Computed values

tetragonal Fe4CoNi5 (space group P4/mmm, No. 123) by PET-OMat-S (machine-learned potential) => C44 122.3 GPa, VRH Poisson's ratio 0.288, polycrystalline P-wave velocity 5.790 km s⁻¹, polycrystalline transverse sound velocity 3.157 km s⁻¹, Debye temperature from elastic constants 469.7 K
rhombohedral ZrMoN2 (space group R-3m, No. 166), +4.5% uniaxial strain along [1-100] by PBE => D(E) averaged from about 0.2 eV below to about 0.2 eV above EF 0.629 states/eV per atom, mean Fermi velocity ⟨vF⟩ 3.699 10⁵ m/s, energy relative to the unstrained structure 13.60 meV/atom, σ_uniaxial (tensile > 0) 7.371 GPa